Simulation summary

boron monoselenide (BSe) in R3̄m
functional: HSE06
theoretical lowest direct bandgap: 3.92 eV

Pr₃YN₄ in I4̄3m
functional: HSE06
remark: 4f levels left out
theoretical lowest direct bandgap: 0.62 eV

Zr3TaO3NS4 in C2/m
functional: HSE06
theoretical lowest direct bandgap: 1.58 eV
theoretical Eg^SOC: 1.53 eV

Lu₄In₂O₉ in C2/c
functional: HSE06
theoretical lowest direct bandgap: 3.71 eV
theoretical density: 8.62 g/cm3
formation energy ΔEcp relative to the most competing phases: 77 meV atom⁻¹

ordered CaPbZr₀.₅Ti₁.₅O₆ in P1
functional: r2SCANh
theoretical lowest direct bandgap: 3.14 eV
theoretical Eg^SOC: 2.76 eV
theoretical density: 6.24 g/cm3
formation energy ΔEcp relative to the most competing phases: 51 meV atom⁻¹

trifluoramine (NF₃) in I4̄3m
functional: HSE06
theoretical lowest direct bandgap: 8.65 eV

CsFe₂Te₂ in Cmmm
functional: r2SCAN
theoretical lowest direct bandgap: 0.45 eV

scheelite-type silver(I) perrhenate
functional: HSE06
theoretical lowest direct bandgap: 3.57 eV
theoretical Eg^SOC: 3.35 eV

MgPtTeO₆ in P4₂nm
functional: HSE06
theoretical lowest direct bandgap: 2.42 eV
theoretical density: 7.60 g/cm3
formation energy ΔEcp relative to the most competing phases: 6 meV atom⁻¹

LiZrSe₂ in P6₃/mmc
functional: r2SCAN
theoretical lowest direct bandgap: 0.41 eV

ordered Na₀.₅Li₀.₅GaTe₂ in I4̄
functional: r2SCAN+rVV10
theoretical lowest direct bandgap: 2.10 eV

AgCuZnSiTe4 in I-4
functional: HSE06
theoretical lowest direct bandgap: 1.66 eV